First-principles data

PdTcI6 (space group C2/m) / r²SCAN+rVV10 / magnitude of m$_s$(Tc) with SOC: 2.17 Bohr magnetons
KV2Br8 (space group C2/m) / r²SCAN+U+rVV10 / cell volume per atom: 35.1 Å³ per atom
Na$_2$AcCrH$_8$ (space group #164) / r2SCAN meta-GGA / electron occupation of the 6d subshell per actinium atom: 1.8 / occupied Ac 6d band centre relative to the VBM: -2.01 eV / electron occupation of the 5f subshell per actinium atom: 0.4 / occupied Ac 5f band centre relative to the VBM: -1.52 eV / electron occupation of the 3d subshell per chromium atom: 4.9 / occupied Cr 3d band centre relative to the VBM: -1.57 eV
SrCaAuZn (space group #38) / r2SCAN meta-GGA / imaginary part of the interband dielectric function at 3 eV: 4.9 / imaginary part of the interband dielectric function at 5 eV: 4.0
Cr$_3$NiB$_6$ (space group #38) / r2SCAN meta-GGA / avg. Bader charge (Cr): 1.07 e / avg. Bader charge (Ni): 0.18 e / avg. Bader charge (B): -0.57 e
C15 ZrFe$_2$ (space group #227) / r2SCAN meta-GGA / 400–700 nm absorption cross section per volume of a sphere in water in the small-particle limit: 13 μm²/μm³ / 700–1350 nm absorption cross section per volume of a sphere in water in the small-particle limit: 3.4 μm²/μm³
Ti$_3$O$_3$N$_2$ (space group #36) / r2SCAN meta-GGA / valence-band separation E$_{v1}$ − E$_{v2}$: 0.23 eV
MnFeSi (space group P3m1) / r2SCAN meta-GGA / elastic constant C$_{11}$: 410 GPa / elastic constant C$_{12}$: 108 GPa / elastic constant C$_{13}$: 45.3 GPa / elastic constant C$_{33}$: 391 GPa / elastic constant C$_{44}$: 131 GPa / elastic constant C$_{14}$: -24.6 GPa